{"formula": "B2 AlIr", "sg": "Pm3̄m, #221", "xc": "the Boltzmann equation for a metal (r2SCAN, scaled by Ziman's formula, with PBEsol's spin-orbit correction)", "phonon-limited resistivity at 77 K from the Ziman formula (r2SCAN, including any spin-orbit correction) [μΩ·cm]": 0.68}